Computed values

crystal  space group  case  functional  remark  result
tetragonal Zn4LaCd  P4/mmm, tetragonal  -  DFT-r2SCAN  -  density of states within about 0.2 eV of the Fermi level 0.378 states/eV per atom
Ti2ZnN MAX phase  -  -  AM05  -  volume 13 Å³/atom
trigonal Cd2LaS3  P-3m1, trigonal  -  DFT-HSE06  -  energy of formation -1.1 eV/atom
1T-titanium disulfide  P-3m1, trigonal  +1% uniaxial strain along [11-20]  GFN1-xTB (tight binding)  doubtful: it relaxed to a cell whose proportions differ from the given one's by over 8%; without LO-TO splitting  top optical phonon 311 cm-1